Simulation summary

crystal, space group, case, method, surface energy [J/m2]
orthorhombic PrSn₂(010) surface, "Cmmm, no. 65", terminated by Sn over Pr, r2SCAN, 0.80
triclinic K₂U₃O₈(IO₃)₄(001) surface, "P1̄, no. 2", terminated by OI (out of O₃I) over 2 O (out of O₃I) and I, r2SCAN, 0.32
La2CrN4, Pnma, "(101) surface, ending in 2 N over La", r2SCAN, 1.11
monoclinic Ba₂Bi₂O₂Se₃(201̄) surface, "C2/m, no. 12", terminated by Se over Bi, r2SCAN+rVV10, 0.44
BiTeSe, C2/m, "(20-1) surface, ending in Se over Te", r2SCAN+rVV10, 0.21
Sc6FeAs2, P-62m, "(10-10) surface, ending in Sc over As", r2SCAN, 0.98
ScGe2TaO8, I-4m2, "(100) surface, ending in O over O and ScGe2TaO4", r2SCAN, 0.92
double perovskite Ba₂MnMoO₆(100) surface, "Fm3̄m, no. 225", terminated by a half layer of Ba over O, r2SCAN+U, 1.15
orthorhombic Ti₃SnC(010) surface, "Cmcm, no. 63", terminated by Sn over 2 Ti, r2SCAN, 1.81
tetragonal Ho₃PON₄(112) surface, "I4/mcm, no. 140", terminated by a half layer of P₂O₂ over N, r2SCAN, 1.68
triclinic BaMg₂(BO₃)₂(001) surface, "P1̄, no. 2", terminated by MgO over B, r2SCAN, 0.69
BaCa2(CO3)2F2, Cmcm, "(100) surface, ending in half a plane of BaF2 over CaO", r2SCAN, 0.76
hexagonal BaMg₆Ag₄(112̄0) surface, "P6̄m2, no. 187", terminated by Mg₂Ag over BaMg₂Ag₂, r2SCAN, 0.74
trigonal Mg₃Bi₂(011̄1) surface, -, terminated by Bi over Mg, r2SCAN+rVV10, 0.59
cubic SnTe(111) surface, -, terminated by a half layer of Sn over Te, r2SCAN+rVV10, 0.40
C6H5Br3Se, C2/c, "(010) surface, ending in half a plane of Br over 2 Se", r2SCAN+rVV10, 0.17